Ba2La2NiTe2O12(01-12) surface (#148), terminated by LaO over O, from the bulk band edges
functional: hybrid DFT (HSE06)
ionization potential (IP): 6.25 eV

Ba2MnSi2O7 (C2/c), (110) surface, ending in O over O and BaSi, from the bulk band edges
functional: hybrid DFT (HSE06)
ionization potential (IP): 5.81 eV

NiWO4(110) surface (#13), terminated by O over O, from the bulk band edges
functional: r2SCAN+U
ionization potential (IP): 8.52 eV

SrV(AsO4)2(101) surface (#12), terminated by O over O and 2 O, from the bulk band edges
functional: r2SCAN+U
ionization potential (IP): 7.11 eV

ordered InAs0.25P0.75(001) surface (#38), terminated by a half layer of In over AsP, from the bulk band edges
functional: hybrid DFT (HSE06)
ionization potential (IP): 4.96 eV

trirutile Fe2TeO6(001) surface, terminated by FeO2 over TeO2, from the bulk band edges
functional: hybrid DFT (HSE06)
ionization potential (IP): 7.14 eV

LiSbF4(210) surface (#198), terminated by F over Sb, from the bulk band edges
functional: DFT (r2SCAN)
ionization potential (IP): 7.15 eV

YAlS3(010) surface (#62), terminated by a half layer of Al over S, from the bulk band edges
functional: DFT (r2SCAN)
ionization potential (IP): 6.03 eV

ScIn(BO3)2 (R-3), (01-12) surface, ending in half a plane of O over half a plane of B2O2, half a plane of O and ScIn, from the bulk band edges
functional: DFT (r2SCAN)
ionization potential (IP): 8.19 eV

PbFCl-type NdSF(101) surface, terminated by S over F, from the bulk band edges
functional: DFT (r2SCAN)
remark: 4f levels left out
ionization potential (IP): 6.28 eV

BaSi6ON8(010) surface (#44), terminated by 2 N over N, from the bulk band edges
functional: hybrid DFT (HSE06)
ionization potential (IP): 6.75 eV

La3SbSe6(021) surface (#36), terminated by Se over Sb, from the bulk band edges
functional: r2SCAN+rVV10
ionization potential (IP): 5.21 eV

K2MnV2O7(001) surface (#113), terminated by 2 K over 2 O, from the bulk band edges
functional: hybrid DFT (HSE06)
ionization potential (IP): 4.14 eV

W2MoSe6(0001) surface (#156), terminated by Se over W, Se, Se and Mo, from the bulk band edges
functional: hybrid DFT (HSE06)
ionization potential (IP): 5.25 eV

C2H7N4NaO2 (Pnma), (110) surface, ending in H (out of H4N4) over H (out of NaCHO2), C (out of CHN2), half a plane of H, HN2 (out of CHN2), NaCO2 (out of NaCHO2), H, H3N4 (out of H4N4) and H, from the bulk band edges
functional: hybrid DFT (HSE06)
ionization potential (IP): 7.25 eV

SrCaZn2F8 (I-4), (101) surface, ending in SrF over F, from the bulk band edges
functional: DFT (r2SCAN)
ionization potential (IP): 6.96 eV